First-principles data

crystal  system  theory  remark  result
the reaction RhO(Me-amd)* → RhO* + Me-amd* on Rh(111)  Me-amd: N,N'-dimethylacetamidinate  rev-vdW-DF2  -  rhodium-nitrogen distance in the activated complex (bond being broken) 3.84 Å; TS imaginary mode frequency with a frozen slab (absolute value) 64 cm-1; net charge on the adsorbate at the saddle point (Bader partitioning) -0.79 e; ΔZPE‡ (forward) 0.01 eV
reaction Rh(Me-amd)(CO)2* + H* → Rh(CO)2* + HMe-amd* on Al/Rh-terminated RhAl(110)  HMe-amd: N,N'-dimethylacetamidine, Me-amd: N,N'-dimethylacetamidinate  rev-vdW-DF2  the saddle is only one stage's, and another may be higher; DFT didn't follow the whole path  rhodium-nitrogen distance in the activated complex (bond being broken) 2.12 Å; TS N···H distance (bond formation) 1.51 Å; TS imaginary mode frequency with a frozen slab (absolute value) 702 cm-1; net charge on the adsorbate at the saddle point (Bader partitioning) -0.79 e; ΔZPE‡ (forward) -0.05 eV
the reaction Rh(Me-amd)(CO)2* + H* → Rh(CO)2* + HMe-amd* on Si-terminated MnP-type RhSi(011) (axes b < a < c)  HMe-amd: N,N'-dimethylacetamidine, Me-amd: N,N'-dimethylacetamidinate  rev-vdW-DF2  -  rhodium-nitrogen distance in the activated complex (bond being broken) 2.33 Å; TS N···H distance (bond formation) 1.64 Å; TS imaginary mode frequency with a frozen slab (absolute value) 146 cm-1; net charge on the adsorbate at the saddle point (Bader partitioning) -0.79 e; ΔZPE‡ (forward) -0.05 eV